| formula | case | theory | remark | Bader charge of the reacting Cu atom at the transition state [e] | Bader charge of the reacting Ru atom at the transition state [e] | Bader charge of the reacting C atom at the transition state [e] |
|---|---|---|---|---|---|---|
| clean Cu(111) | reaction Ru(tmm)(CO)3 → Ru(tmm)(CO)2* + CO* (Ru(tmm)(CO)3 = tricarbonyl(trimethylenemethane)ruthenium) at a full inhibitor layer of imidazole (bound by imidazole → C3H3N2* + ½ H2; 6.1 per nm²), less one molecule per cell,, surface cell area 1.48 nm² | r²SCAN+rVV10 | an unconfirmed saddle | 0.45 | 0.77 | 0.84 |